compound; space group; theory; average volume per atom [Å3/atom]
Pt2SnSi; P21/m; DFT-r2SCAN; 18
trigonal NiSb4Te7; P-3m1; DFT (LDA); 28